Simulation summary

Formula	Case	Functional	Remark	a-axis length [angstrom]	c [angstrom]
wurtzite polymorph of AlN with As substituting for 2.08 of every 100 anions	variable-cell relaxation to zero stress, Al₄₈N₄₇As supercell	PBEsol	not checked against measurements	3.131	5.012